Simulation summary

Zr<sub>3</sub>Ni<sub>6</sub>Ge<sub>5</sub> (Pmmn) | r2SCAN meta-GGA | average Bader volume per Zr atom: 13.8 Å^3 | average Bader volume per Ni atom: 13.0 Å^3 | average Bader volume per Ge atom: 16.4 Å^3
Li<sub>2</sub>MnAlO<sub>4</sub> (P2<sub>1</sub>/c) | r2SCAN+U | volume: 10 Å³/atom